GGA-PBEsol predicts that the (110) surface of HgTe (F-43m) (9.2 Å film) has a CBM depth below vacuum of 4.28 eV. Experiment gives HgTe (F-43m) an electron affinity of 5.5 eV.